Computed values

We ran TM on the (100) surface of Y₂Rh₂Au in P4/mbm (10.7 Å thin film) and found that its computed Eg is 0.00 eV.
We ran HISS on Fe₈Ga in Immm and found that its computed Eg is 0.00 eV.
We ran RS-DDH on Cs2ZnSnTe2Se2 in C2 and found that its computed Eg is 2.60 eV.
When GaAl₄AsSb₄ in R3m is calculated with vdW-DF3-opt2, the computed Eg is 0.00 eV.